Computed values

According to MS2, GeSi5 [C2/m] (ε_biax = +3.6% in the (100) plane) has a theoretical electronic band gap of 0.30 eV.
At the PET-OMAD-S (machine-learned potential) level, Ti2PBr [P-6m2] shows an average volume per atom of 16.3 Å3/atom.